First-principles data

H₂* → 2 H* on N(CH₃)₂-precovered Mo(110) (2.7 N(CH₃)₂/nm²), cell cross-section 1.12 nm^2 | harmonic transition-state theory on r2SCAN+rVV10//rev-vdW-DF2 (remark: the same calculation in rev-vdW-DF2 missed its lab check on clean surfaces' barriers) | log10 of the backward rate constant in site⁻¹ s⁻¹ at 300 °C and unit coverages: 3.0 | log₁₀ of the reaction probability per gas-surface collision at 300 °C, without blocking by the layer: 0.0
H-transfer step from adsorbed CH₃CH(CH₃)CHC(CH₃)CH₃ to the Ru(10-11) surface, CH₃CH(CH₃)CHC(CH₃)CH₃* → CH₃C(CH₃)CHC(CH₃)CH₃* + H* | harmonic transition-state theory on RPBE//rev-vdW-DF2 | log10 of the backward rate constant in site⁻¹ s⁻¹ at 300 °C and unit coverages: 8.9 | base-10 logarithm of the reactive sticking coefficient at 300 °C: -11.9
bond scission in Mo(NH₃)I* to give MoI* and NH₃* on a β-Mo₂N(001) slab terminated by Mo and N atoms | harmonic transition-state theory on r2SCAN+rVV10//rev-vdW-DF2 (remark: the same calculation in rev-vdW-DF2 missed its lab check on barriers; the program warned about an electronic state) | log10 of the backward rate constant in site⁻¹ s⁻¹ at 300 °C and unit coverages: 7.2
the reaction CHOH* → HCO* + H* on Si-terminated tetragonal MoSi2(112) | harmonic transition-state theory on r2SCAN+rVV10//rev-vdW-DF2 (remark: the same calculation in rev-vdW-DF2 missed its lab check on barriers) | log10 of the backward rate constant in site⁻¹ s⁻¹ at 300 °C and unit coverages: 0.6
Langmuir–Hinshelwood step H* + Ti(CH₃)₂* → Ti(CH₃)* + CH₄* over silicon-terminated C49-TiSi₂(021) (a < c < b cell) | harmonic transition-state theory on optB88-vdW//rev-vdW-DF2 (remark: the same calculation in rev-vdW-DF2 missed its lab check on barriers; the barrier may be far too high, as the path may not begin at the reactant's lowest pose; the path may not begin at the reactant's pose) | log10 of the backward rate constant in site⁻¹ s⁻¹ at 300 °C and unit coverages: 0.7
*RhH(PF₃)₂ + *H → *Rh(PF₃)₂ + *H₂ on Rh(111) | harmonic transition-state theory on optB88-vdW//rev-vdW-DF2 (remark: the same calculation in rev-vdW-DF2 missed its lab check on barriers; the barrier may be far too high, as the path may not begin at the reactant's lowest pose; no saddle was found on the path) | log10 of the backward rate constant in site⁻¹ s⁻¹ at 300 °C and unit coverages: 13.1